Calculated properties

[rev-vdW-DF2] loss of one H atom from adsorbed CH2C(O)CHC(CH)O to the Ru(0001) surface, leaving CH2C(O)CHC(C)O* and H*: r(C···H) of the scissile bond in the transition structure = 1.62 angstrom, magnitude of the TS imaginary frequency with the slab atoms held fixed = 849 1/cm, net Bader charge of the adsorbate at the transition state = -1.40 e, zero-point vibrational energy correction to the forward reaction barrier = -0.12 eV
[rev-vdW-DF2] the reaction CHC(C)O* → CC(C)O* + H* on Mo(111): r(C···H) of the scissile bond in the transition structure = 1.60 angstrom, magnitude of the TS imaginary frequency with the slab atoms held fixed = 878 1/cm, net Bader charge of the adsorbate at the transition state = -2.44 e, zero-point vibrational energy correction to the forward reaction barrier = -0.12 eV